DFT results

crystal  symmetry  system  method  remark  result  lab value
Ce$_2$Rh  R$\bar{3}$m  -  HSE  -  DOS near E$_F$ (about ±0.2 eV) 1.374 states/eV per atom; average Fermi velocity 2.429 10⁵ m/s  -
MgO  P42/mnm  -  LDA (VWN)  -  theoretical E$_g$ (direct) 3.437 eV  MgO (rock-salt, Fm-3m): band gap 7.8 eV (approximate)
SrV$_2$PdSe$_8$  P$\bar{3}$  -  vdW-DF-cx  doubtful: the gap is so narrow that the bands may be inverted  hole eff. mass (directional harmonic avg.) 0.865 mₑ  -
ZnInSn  P4/nmm  lattice parameters set to ZnInGa values  GGA-PBEsol  -  lowest zone-centre optic mode frequency (negative when imaginary) -53.75 1/cm  -
MoPtAl$_2$  P4/mmm  under biaxial strain of -3% in the (001) plane  r²SCAN  -  out-of-plane strain ε$_⊥$ for the (001) orientation 5.083 %  -
C$_2$Si$_3$  Cm  -  GGA-PBEsol  -  volume per atom 11.7 A^3/atom  -
YAg$_2$Zn$_2$  I4/mmm  under biaxial strain of -2.4% in the (110) plane  PET-OMat-S (machine-learned potential)  -  lowest zone-centre optic mode frequency (negative when imaginary) 86.69 1/cm  -
VBiO$_5$  C2/c  under biaxial strain of -0.75% in the (001) plane  PET-OMat-S+D3(BJ) (machine-learned potential)  -  volume per atom 15.7 A^3/atom  -
CsRbSrTe2O8  R3m  -  GGA-PBEsol  -  ΔH$_f$ -1.55 eV atom⁻¹  -
BAl$_2$N$_3$  Cmc2$_1$  -  r²SCAN  without LO-TO splitting  highest Γ-point phonon frequency 910 1/cm  -
ordered Mg$_{0.75}$Cd$_{0.25}$O  R$\bar{3}$m  lattice parameters set to Mg$_3$ZnO$_4$ values  HSE06+BSE  -  binding energy E$_{bind}$ of the lowest momentum-direct exciton 0.767 eV; index of refraction n at a wavelength of 589 nm accounting for electron-hole attraction 1.885  -
MgY3O  Pm-3m  -  DFT-LDA  without LO-TO splitting  highest Γ-point phonon frequency 401 1/cm  -
HfSe  F$\bar{4}$3m  -  SevenNet-l3i5 (machine-learned potential)  -  ΔH$_f$ -0.40 eV atom⁻¹  -
ordered Mg$_{0.5}$Cd$_{0.25}$Zn$_{0.25}$Se  Amm2  -  r²SCAN  -  theoretical E$_g$ (direct) 2.111 eV  -
ordered Sc$_2$Se$_{2.5}$S$_{0.5}$  Pm  -  GGA-PBEsol  -  ΔH$_f$ -1.73 eV atom⁻¹  -
ZrGeO4  I41/amd  -  LAK  -  average electron effective mass 0.68 mₑ  -